Calculated properties

Rh(CH3C(O)CHC(CH2)O)(acac) adsorbed on Rh(100), acac: acetylacetonate / rev-vdW-DF2 / d_min(Rh_ads-Rh_surf): 2.50 Å / shortest C–Rh bond length between adsorbate and surface: 2.12 Å / shortest O–Rh bond length between adsorbate and surface: 2.18 Å / length of the longest C-C bond within the adsorbed species: 1.51 Å / longest Rh–O bond in the adsorbed species: 2.02 Å / longest C–O bond in the adsorbed species: 1.36 Å